| Compound | System | Method | Remark | O 1s core-level binding energy shift relative to the O average in the defect-free film [eV] |
|---|---|---|---|---|
| a-InGaZnO4 obtained at a quenching rate of 3 K ps⁻¹ | O atom (neighbours Ga at 1.84 Å (which has 4 O), Ga at 1.86 Å (4 O), In at 2.19 Å (5 O)), defect-free, quenched sample 2 | LAK ΔSCF on r2SCAN geometries | not checked against measurements; a learned potential made the glass | 0.40 |